Computed values

free monolayer of h-BN, one impact of a neutral 25 eV F atom, incident along the normal, on a line that passes 0.71 Å from B at the top and 0.73 Å from N at the top, slab at 0 K / r2SCAN molecular dynamics (remark: one trajectory, not a mean) / greatest depth of the F (below the host's highest atom, negative above it) 0.63 Å / closest approach of the projectile to any B atom 1.06 Å / closest approach of the projectile to any N atom 1.23 Å / greatest recoil energy of any of the slab's B atoms 6.70 eV / greatest recoil energy of any of the slab's N atoms 9.99 eV